First-principles data

r²SCAN gives In_Si in hexagonal Sc5Si3 (space group P63/mcm, no. 193) (on 1 of 12 sublattice sites) a near-Fermi-level density of states (DOS, window half-width ≈ 0.4 eV) of 0.628 states/eV per atom.